crystal & space group & case & functional & remark & result \\
\hline
ZrHf4S6Se4 & P3m1 & at 2 GPa & r2SCAN & - & harmonic average of the effective mass of holes over crystal directions 0.333 m0 \\
BaIn2O4 & P21/m & +0.8% biaxial strain in the (100) plane & r2SCAN & doubtful & harmonic average of the effective mass of holes over crystal directions 1.586 m0 \\
GaB4As3PSb & P1 & at 6 GPa & BLYP+D3(BJ) & - & harmonic average of the effective mass of holes over crystal directions 0.240 m0 \\
ε-TeI4 & - & +2.25% uniaxial strain along [001], other dimensions held & rev-vdW-DF2 & - & harmonic average of the effective mass of holes over crystal directions 1.455 m0; strain energy per atom 1.105 meV/atom; tension-positive uniaxial stress 0.406 GPa \\
SnAg2ZnS4 & I222 & - & MGGAC & - & harmonic average of the effective mass of holes over crystal directions 0.609 m0 \\
NaLiZrF6 & P312 & on the lattice of NaLiTiF6 & LDA & - & harmonic average of the effective mass of holes over crystal directions 1.957 m0 \\
SnIn2SrO6 & R-3 & - & MS1 & doubtful & harmonic average of the effective mass of holes over crystal directions 2.380 m0 \\
CdMg3CsSb3 & Pmm2 & - & EV93 & - & harmonic average of the effective mass of holes over crystal directions 0.357 m0 \\
Rb4Te3Se & Pm & - & GLLB-SC & - & harmonic average of the effective mass of holes over crystal directions 0.820 m0 \\
HgZn3Se4 & Fmm2 & Amm2 order & PBEsol & - & harmonic average of the effective mass of holes over crystal directions 0.136 m0; ΔE relative to the Pmm2 configuration -2.873 meV/atom \\
TaSn2ScO6 & P4/mmm & - & LDA & doubtful & harmonic average of the effective mass of holes over crystal directions 0.410 m0 \\
As2TeO6 & Cmce & - & PBEsol & - & harmonic average of the effective mass of holes over crystal directions 3.109 m0; median optical transition energy E_med 6.808 eV \\
CaC2 & I4/mmm & - & PBEsol & - & harmonic average of the effective mass of holes over crystal directions 2.456 m0 \\
C6H14N2Te10 & P-1 & - & vdW-DF3-opt2 & - & harmonic average of the effective mass of holes over crystal directions 1.221 m0 \\
Au3VSSe3 & R3m & - & r2SCAN & - & harmonic average of the effective mass of holes over crystal directions 0.451 m0; isotropic shear modulus μ (Hill approximation) 15.24 GPa; Young's modulus (Voigt–Reuss–Hill average) 39.97 GPa; single-crystal elastic constant C11 53.77 GPa; single-crystal elastic constant C12 23.61 GPa \\
BaMgF4 & Cmcm & - & r2SCAN & doubtful: two programs disagree under PBEsol & harmonic average of the effective mass of holes over crystal directions 2.705 m0 \\